When La4 S3 Se1 Te3 (C2) is calculated with GGA-PBEsol, the average electron effective mass is 0.48 m0.
When Hg1 Mg2 Se8 Zn5 (P3m1) is calculated with GGA-PBEsol, the average electron effective mass is 0.09 m0.
We ran optPBE-vdW on BeZn4S4Se (Imm2) and found that its average electron effective mass is 0.19 m0.
When SnHg4Se5 (I-4) is calculated with r2SCAN+SOC, the average electron effective mass is 0.98 m0.
We ran GGA-PBEsol on Al4 In1 Sb5 (Imm2) (remark: doubtful) and found that its average electron effective mass is 0.07 m0.
We ran r2SCAN meta-GGA on Ba2 Br1 O3 Tl1 (P4/nmm) and found that its average electron effective mass is 0.29 m0.
When Cs2 O3 Pb2 (R3̄m) is calculated with r2SCAN+rVV10, the average electron effective mass is 0.32 m0.
We ran GGA-PBEsol on In1 N4 Sc1 Y2 (P4mm) and found that its average electron effective mass is 0.21 m0.
We ran r2SCAN+D3(BJ)-ATM on S5 Sb4 (P2₁) (remark: doubtful) and found that its average electron effective mass is 1.13 m0.
We ran GGA-PBEsol on Ga3 In3 P8 Y2 (P3m1) and found that its average electron effective mass is 0.17 m0.
We ran rVV10 on Mg2CdZnO4 (R3m) and found that its average electron effective mass is 0.23 m0.
When LiBeP (F-43m) is calculated with GGA-PBEsol, the average electron effective mass is 0.29 m0.
When Au2 Ba1 O2 (I4₁/amd) is calculated with GGA-PBEsol, the average electron effective mass is 0.31 m0.
We ran GGA-PBEsol on Ge1 Mg4 O3 S2 (Cm) and found that its average electron effective mass is 0.47 m0.
When Mg1 S1 Te3 Zn3 (R3m) is calculated with DFT-LDA, the average electron effective mass is 0.10 m0.
When KMg3ZnPAs2 (Pmm2) is calculated with r2SCAN meta-GGA (remark: doubtful), the average electron effective mass is 0.25 m0.
We ran r2SCAN meta-GGA on Ba1 Mg3 Te4 (P6₃/mmc) and found that its average electron effective mass is 0.36 m0.
When As1 B5 N2 P2 (I4̄m2) is calculated with r2SCAN+rVV10, the average electron effective mass is 0.28 m0.
When Al1 As3 Ga3 Sb1 (Amm2) is calculated with r2SCAN meta-GGA, the average electron effective mass is 0.10 m0.
When LaAlIn2O6 (R-3) is calculated with r2SCAN meta-GGA, the average electron effective mass is 0.40 m0.
We ran r2SCAN meta-GGA on BeZn2CdSeTe3 (Pm) and found that its average electron effective mass is 0.14 m0.
We ran MVS on Ga1 In1 S2 Se1 (Cmc2₁) and found that its average electron effective mass is 0.30 m0.
We ran GGA-PBEsol on Ga2 Ge1 Te1 (I4̄2d) (remark: doubtful: the gap is so narrow that the bands may be inverted) and found that its average electron effective mass is 0.02 m0.
When Ca1 Cu2 Si1 Te4 (I4̄2m) is calculated with r2SCAN+D4, the average electron effective mass is 0.56 m0.
When Mg2Cd2SSe2Te (Amm2) is calculated with PBEsol+D3, the average electron effective mass is 0.14 m0.
When Lu2 Mg1 O6 Si1 (R3̄) is calculated with r2SCAN+D3(BJ), the average electron effective mass is 0.44 m0.
We ran MS0 on Ca1 I6 Pb2 (C2/m) and found that its average electron effective mass is 0.46 m0.
We ran DFT-LDA on Ge1 Mg2 O6 Sn1 (R3) and found that its average electron effective mass is 0.33 m0.
We ran PBEsol+U on Bi1 La1 Mn1 O6 (P312) (remark: not the ground state) and found that its average electron effective mass is 0.60 m0.
When Cl2 Cs2 Ge1 I2 (I4/mmm) is calculated with TPSS, the average electron effective mass is 0.30 m0.
We ran vdW-DF-C09 on O3 Sb1 Y1 (R3m) and found that its average electron effective mass is 0.68 m0.
We ran r2SCAN-L on Li1 Pt1 Si1 Y1 (F4̄3m) and found that its average electron effective mass is 0.47 m0.